Within r2SCAN, AuPd$_2$Fe (R3m) is found to have a net magnetic moment μ of 0.95 Bohr magnetons per atom.

ordered Ba$_{0.5}$Ca$_{0.5}$As (P$\bar{6}$2m) was studied in r²SCAN+rVV10, where its bandgap pressure coefficient α$_P$ equals -9.1 meV/GPa, its calculated dE_g/d ln V equals 0.40 eV, its calculated hydrostatic deformation potential of the lowest direct gap (dE/d ln V) equals 1.19 eV and its bulk modulus equals 43.8 GPa.

Within r2SCAN, SnFe$_3$ (Pm$\bar{3}$m) is found to have an ε$_2$^inter(0.5 eV) of 36, an ε$_2$^inter(0.75 eV) of 40, an ε$_2$^inter(1 eV) of 27, an ε$_2$^inter(1.25 eV) of 20, an ε$_2$^inter(1.5 eV) of 26 and an ε$_2$^inter(2 eV) of 18.

H$_2$PoCl$_6$ (C2/c) was studied in r²SCAN+rVV10, where its zz component of the H electric-field-gradient tensor in its principal axis system equals 2.40 ×10²¹ V/m², its quadrupole asymmetry parameter for hydrogen equals 0.01, its magnitude of the H quadrupole coupling constant equals 0.166 MHz, its highest ν$_{NQR}$(H) equals 0.125 MHz, its zz component of the Po electric-field-gradient tensor in its principal axis system equals 16.2 ×10²¹ V/m² and its quadrupole asymmetry parameter for polonium equals 0.67.

Within r2SCAN, Ga$_2$Pd$_4$La$_3$ (C2/m) is found to have an elastic constant C$_{44}$ of 33.0 GPa, an elastic constant C$_{55}$ of 16.6 GPa, an elastic constant C$_{66}$ of 15.2 GPa, an elastic constant C$_{15}$ of -2.8 GPa, an elastic constant C$_{25}$ of -5.6 GPa and an elastic constant C$_{35}$ of 7.4 GPa.

InZn$_2$AgTe$_4$ (I$\bar{4}$2m) was studied in r²SCAN+rVV10, where its B/G equals 2.63, its speed of longitudinal sound waves equals 3.53 km s⁻¹, its shear wave velocity equals 1.78 km s⁻¹, its mean sound velocity v$_m$ equals 1.99 km s⁻¹, its Debye temp. equals 189 K and its κ$_L$,min equals 0.40 W/(m·K).

SrBeHf2N4 (Cmcm) was studied in r2SCAN, where its effective mass of electrons equals 0.36 m_0.

Within HSE06, UYBa$_2$O$_6$ (I4/m) is found to have a calculated minimum direct energy gap of 3.92 eV.